Calculated properties

a-Zn29.2Si8Ga7.1O55.8 by r2SCAN+rVV10 (remark: a learned potential made the glass) → mass density (ρ) 4.814 g/cm3, Young's modulus of elasticity 93.1 GPa, average cation CN 4.21, bond length (mean) 1.907 Å, energy of formation -1.98 eV atom⁻¹
amorphous germanium-selenium-sulfur (14 at.% Ge, 80 at.% Se and 6 at.% S) by r2SCAN with HSE06's shift (remark: a learned potential made the glass; this method failed a lab check: Tauc gap, between like materials) → computed Tauc band gap 1.71 eV
a-Si25B12.3O51.4N11.3 by r²SCAN (remark: a learned potential made the glass) → DC dielectric constant 4.25
a-Si24.8Al9.9La6.6O27.6N31.1 by r2SCAN+rVV10 (remark: a learned potential made the glass) → mass density (ρ) 3.684 g/cm3, Young's modulus of elasticity 152 GPa, average cation CN 4.58, bond length (mean) 1.966 Å, energy of formation -2.13 eV atom⁻¹
a-Ta11Te20.5O68.5 by r²SCAN (remark: a learned potential made the glass) → DC dielectric constant 19.6
amorphous silicon-tellurium (11 at.% Si and 89 at.% Te) by r2SCAN with HSE06's shift (remark: a learned potential made the glass) → refractive index at a wavelength of 1550 nm 4.398
a-Al36Hf7.4O32.3N24.3 by r2SCAN+rVV10 (remark: a learned potential made the glass) → mass density (ρ) 4.569 g/cm3, Young's modulus of elasticity 183 GPa, average cation CN 4.44, bond length (mean) 1.902 Å, energy of formation -2.43 eV atom⁻¹
a-Si20.6La13.1Ti1.8O64.5 by a learned potential → mass density (ρ) 3.964 g/cm3, atomic density (N) 67.82 atoms/nm³, average cation coordination 5.242
amorphous germanium-selenium (15 at.% Ge and 85 at.% Se) by r²SCAN (remark: a learned potential made the glass) → DC dielectric constant 8.30
a-Si27.4Zn4.1P2.7O65.8 by r2SCAN+rVV10 (remark: a learned potential made the glass) → mass density (ρ) 2.424 g/cm3, Young's modulus of elasticity 53.8 GPa, average cation CN 3.94, bond length (mean) 1.646 Å, energy of formation -2.78 eV atom⁻¹
a-Al13.2Si10.6Zr7.2Y6.8O56.1N6.2 by r2SCAN with HSE06's shift (remark: a learned potential made the glass) → computed Tauc band gap 4.80 eV, refractive index at a wavelength of 633 nm 1.851
amorphous germanium-arsenic-selenium (34 at.% Ge, 21 at.% As and 45 at.% Se) by r2SCAN+rVV10 (remark: a learned potential made the glass) → mass density (ρ) 4.544 g/cm3, Young's modulus of elasticity 22.8 GPa, mean number of nearest neighbours 2.88, bond length (mean) 2.437 Å, energy of formation -0.0939 eV atom⁻¹
amorphous zirconium-iridium alloy (79 at.% Zr and 21 at.% Ir) by r²SCAN (remark: a learned potential made the glass) → mass density (ρ) 8.735 g/cm3, mean number of nearest neighbours 12.4, bond length (mean) 3.120 Å, energy of formation -0.369 eV atom⁻¹
amorphous tin-germanium-sulfur (14 at.% Sn, 32 at.% Ge and 54 at.% S) by r2SCAN+rVV10 (remark: a learned potential made the glass) → mass density (ρ) 3.852 g/cm3, Young's modulus of elasticity 28.1 GPa, mean number of nearest neighbours 2.85, bond length (mean) 2.429 Å, energy of formation -0.267 eV atom⁻¹
a-IZO (In:Zn = 58:42) by r²SCAN (remark: a learned potential made the glass) → DC dielectric constant 14.8
amorphous indium-germanium-tellurium (15 at.% In, 15 at.% Ge and 70 at.% Te) by r2SCAN with HSE06's shift (remark: a learned potential made the glass; this method failed a lab check: Tauc gap, between like materials) → computed Tauc band gap 0.655 eV
amorphous antimony-tellurium-selenium (39 at.% Sb, 12 at.% Te and 49 at.% Se) by r²SCAN (remark: a learned potential made the glass) → DC dielectric constant 33.2
a-(Al0.36Y0.35Sc0.29)2O3 by a learned potential → mass density (ρ) 4.090 g/cm3, atomic density (N) 79.09 atoms/nm³, average cation coordination 5.588
amorphous germanium-antimony-tellurium (5 at.% Ge, 11 at.% Sb and 84 at.% Te) by r2SCAN+D3 (remark: a learned potential made the glass) → ΔEf 0.0699 eV atom⁻¹
a-Ti18.1Ta13.1O68.8 by r²SCAN (remark: a learned potential made the glass) → DC dielectric constant 24.2
a-In24.8Si11.4Zn1.9O61.9 by r2SCAN+rVV10 (remark: a learned potential made the glass) → mass density (ρ) 5.546 g/cm3, Young's modulus of elasticity 97.2 GPa, average cation CN 5.05, bond length (mean) 2.023 Å, energy of formation -2.18 eV atom⁻¹
amorphous C56B26Si10N8 at 3.048 g/cm³ by r2SCAN+rVV10 (remark: a learned potential made the glass) → Young's modulus of elasticity 448 GPa, mean number of nearest neighbours 3.94, bond length (mean) 1.638 Å, energy of formation 0.291 eV atom⁻¹, calculated pressure 14 GPa
a-Mg21.2Al11.9Si9.3O57.6 by a learned potential → mass density (ρ) 2.787 g/cm3, atomic density (N) 83.13 atoms/nm³, average cation coordination 4.464
amorphous cobalt-iron-scandium-boron alloy (55 at.% Co, 18 at.% Fe, 5 at.% Sc and 22 at.% B) by r²SCAN (remark: a learned potential made the glass) → mass density (ρ) 7.572 g/cm3, mean number of nearest neighbours 12.1, bond length (mean) 2.445 Å, energy of formation -0.0442 eV atom⁻¹
a-Si28.3Ca7.7B6.9O22.3N34.9 by r²SCAN (remark: a learned potential made the glass) → DC dielectric constant 7.67
amorphous arsenic-tellurium-selenium-sulfur (50 at.% As, 17 at.% Te, 28 at.% Se and 5 at.% S) by r²SCAN (remark: a learned potential made the glass) → DC dielectric constant 14.1
a-Al33Li11.6O55.4 by r2SCAN+rVV10 (remark: a learned potential made the glass) → mass density (ρ) 2.816 g/cm3, Young's modulus of elasticity 127 GPa, average cation CN 4.26, bond length (mean) 1.841 Å, energy of formation -3.06 eV atom⁻¹
a-SiB0.786 (2.195 g/cm3) by r2SCAN+rVV10 (remark: a learned potential made the glass) → Young's modulus of elasticity 134 GPa, mean number of nearest neighbours 4.63, bond length (mean) 2.080 Å, energy of formation 0.326 eV atom⁻¹, calculated pressure -4.0 GPa
amorphous Sb37Ge30Se33 by r2SCAN+rVV10 (remark: a learned potential made the glass) → mass density (ρ) 5.331 g/cm3, Young's modulus of elasticity 29.9 GPa, mean number of nearest neighbours 3.06, bond length (mean) 2.627 Å, energy of formation -0.0162 eV atom⁻¹
amorphous Ge18Si15As11Se56 by a learned potential → mass density (ρ) 3.846 g/cm3, atomic density (N) 33.21 atoms/nm³, mean number of nearest neighbours per atom 2.767
amorphous arsenic-antimony-sulfur (33 at.% As, 18 at.% Sb and 49 at.% S) by r2SCAN+D3 (remark: a learned potential made the glass) → ΔEf -0.0839 eV atom⁻¹
amorphous 36Al2O3–52.9HfO2–11Y2O3 (mol%) by r2SCAN with HSE06's shift (remark: a learned potential made the glass) → computed Tauc band gap 5.73 eV, refractive index at a wavelength of 633 nm 1.885